{"compound": "Al4Ga3As2Sb5", "space_group": "P1", "system": "neutral Sb antisite on the As site (Sb_As) (site 2 of 2), 28-atom cell, μi = μi(pure element)", "method": "DFT-PBEsol", "ΔEf [eV]": 0.5}
{"compound": "alpha-tungsten diphosphide", "system": "neutral P antisite on the W site (P_W), P-rich limit, 36-atom supercell", "method": "PET-OMAD-S (machine-learned potential)", "ΔEf [eV]": 1.4}
{"compound": "Al2Cu9Ge", "space_group": "P4/mmm", "system": "neutral O interstitial (O_i), 48-atom cell, μi = μi(pure element)", "method": "DFT-r2SCAN", "ΔEf [eV]": -0.9}
{"compound": "NiCoCa2N2", "space_group": "Pmmm", "system": "neutral N vacancy (V_N) (next to 2 Co), 24-atom cell, μi = μi(pure element)", "method": "MACE-MPA-0 (machine-learned potential)", "ΔEf [eV]": 3.6}
{"compound": "Ba2Cu2CoO2S2", "space_group": "I4/mmm", "system": "neutral He interstitial, 36-atom cell, from the pure elements", "method": "r2SCAN+rVV10", "remark": "doubtful: it includes the strain energy of another functional's geometry", "ΔEf [eV]": 1.3}
{"compound": "Zr5Sb3", "space_group": "P6_3/mcm", "system": "neutral Zr self-interstitial (Zr_i), Zr-rich limit, 32-atom supercell", "method": "PET-MAD-S 1.6 (machine-learned potential)", "ΔEf [eV]": 1.7}
{"compound": "AlRu6Zr5", "space_group": "Immm", "system": "neutral Ru antisite on the Zr site (Ru_Zr) (site 3 of 3), 24-atom cell, μi = μi(pure element)", "method": "rev-vdW-DF2", "remark": "doubtful: it includes the strain energy of another functional's geometry", "ΔEf [eV]": 2.9}
{"compound": "Mg2STe", "space_group": "I-42d", "system": "neutral Te-on-S antisite, 32-atom cell, from the pure elements", "method": "r2SCAN+SOC", "remark": "doubtful: it includes the strain energy of another functional's geometry", "ΔEf [eV]": 1.4}
{"compound": "Fr2ScTlBr6", "space_group": "Fm-3m", "system": "neutral Tl interstitial, 30-atom cell, from the pure elements", "method": "DFT-HSE06", "remark": "doubtful: it includes the strain energy of another functional's geometry", "ΔEf [eV]": 2.4}
{"compound": "MoSiC2", "space_group": "R3m", "system": "neutral Mo vacancy (V_Mo) (site 1 of 2), 32-atom cell, μi = μi(pure element)", "method": "DFT-PBEsol", "ΔEf [eV]": 3.3}
{"compound": "GeSi13", "space_group": "P1", "system": "neutral Ge antisite on the Si site (Ge_Si) (site 7 of 7), Ge-rich limit, 42-atom supercell", "method": "DFT-r2SCAN", "ΔEf [eV]": 0.0}
{"compound": "YbRu2P2", "space_group": "I4/mmm", "system": "neutral P vacancy, 25-atom cell, from the pure elements", "method": "MS-B86bl", "remark": "doubtful: it includes the strain energy of another functional's geometry", "ΔEf [eV]": 4.5}
{"compound": "RuNbK2O6", "space_group": "Fm-3m", "system": "neutral O vacancy (V_O), 30-atom cell, μi = μi(pure element)", "method": "DFT-r2SCAN", "ΔEf [eV]": 3.3}
{"compound": "V5GaB2", "space_group": "I4/mcm", "system": "neutral B vacancy, 32-atom cell, from the pure elements", "method": "DFT-r2SCAN", "ΔEf [eV]": 3.6}
{"compound": "In6P2AsSb3", "space_group": "Pm", "system": "neutral Sb vacancy (V_Sb) (site 3 of 3), 24-atom cell, μi = μi(pure element)", "method": "PET-OMat-S (machine-learned potential)", "ΔEf [eV]": 1.7}
{"compound": "ScZrS", "space_group": "P4/nmm", "system": "neutral Sc-on-S antisite, 24-atom cell, from the pure elements", "method": "DFT-HSE06", "remark": "doubtful: it includes the strain energy of another functional's geometry", "ΔEf [eV]": 5.5}
{"compound": "Zn7Ag2Ca3", "space_group": "C2/m", "system": "neutral Ca antisite on the Ag site (Ca_Ag), 36-atom cell, μi = μi(pure element)", "method": "PET-OMat-S (machine-learned potential)", "ΔEf [eV]": 0.7}
{"compound": "Mo4Zr4CN7", "space_group": "Pm", "system": "neutral N vacancy (V_N) (site 1 of 7), 32-atom cell, μi = μi(pure element)", "method": "DFT-HSE06", "remark": "doubtful: it includes the strain energy of another functional's geometry", "ΔEf [eV]": 2.6}
{"compound": "Sr2ScRuO6", "space_group": "R-3", "system": "neutral Sc-on-Sr antisite, 30-atom cell, from the pure elements", "method": "DFT-r2SCAN", "remark": "not the ground state", "ΔEf [eV]": -0.5}
{"compound": "sodium orthotitanate", "space_group": "P-1", "system": "neutral Na vacancy (V_Na) (site 1 of 4), 36-atom cell, μi = μi(pure element)", "method": "r2SCAN+rVV10", "remark": "doubtful: it includes the strain energy of another functional's geometry", "ΔEf [eV]": 4.4}
{"compound": "Sn3Y10As3", "space_group": "P-62m", "system": "neutral Sn antisite on the As site (Sn_As), 32-atom cell, μi = μi(pure element)", "method": "SOGGA11", "remark": "doubtful: it includes the strain energy of another functional's geometry", "ΔEf [eV]": 1.0}
{"compound": "Pd8Si2S", "space_group": "P-1", "system": "neutral Pd vacancy (V_Pd) (13-fold site), 33-atom cell, μi = μi(pure element)", "method": "DFT-HSE06", "remark": "doubtful: it includes the strain energy of another functional's geometry", "ΔEf [eV]": 1.3}
{"compound": "MgCa3O4", "space_group": "P4/mmm", "system": "neutral O vacancy (V_O) (next to 2 Ca and 4 Mg), 32-atom cell, μi = μi(pure element)", "method": "DFT-PBEsol", "ΔEf [eV]": 6.1}
{"compound": "Hf6CN5", "space_group": "P2/m", "system": "neutral O interstitial (O_i), 24-atom cell, μi = μi(pure element)", "method": "DFT-PBEsol", "ΔEf [eV]": 0.1}